First-principles data

ScTlGeS₄ (P2₁, monoclinic)
functional: r2SCAN
formation energy: -1.05 eV per atom

Al2W3N6 (Cmcm)
functional: r2SCAN
volume: 10.5 Å³ per atom

AlGaAs₂O₈ (P1̄, triclinic)
functional: r²SCAN+rVV10
shear modulus: 146 GPa
Young's modulus: 364 GPa

ScV7O19 (P63mc)
functional: DD-r²SCANH
excess of the least direct gap over the band gap by DD-r2SCANH: 0.00 eV

V₆In₄ZnPbO₂₄ (C2/m, monoclinic)
functional: r²SCAN+U
formation energy: -2.11 eV per atom

NiAs-type BaO (101̄0)
functional: r2SCAN
surface energy: 0.70 J/m²

Ga₁₁Os₂₅Hf₁₉ (I4, tetragonal)
functional: r2SCAN
bulk modulus: 232 GPa

Ni3Rh (Pm-3m)
functional: r2SCAN
formation energy: 0.01 eV per atom